Simulation summary

| Compound | Space group | Case | Functional | Remark | Isotropic part of the ²⁹Si hyperfine tensor [MHz] | Anisotropic ²⁹Si hyperfine constant b (A∥ = a + 2b) [MHz] |
|---|---|---|---|---|---|---|
| diamond cubic Si | Fd-3m | interstitial H next to interstitial O, charge 0, spin 1/2, about Cs symmetry, nucleus: Si with 4 Si at 2.35 to 2.36 Å, 3.51 Å from the atom with the most spin, mean of 2 alike | r2SCAN on HSE06 geometries | this charge is never the stable one; probably depends on the cell's size; the isotropic part lacks core polarization | -23.5 | 1.15 |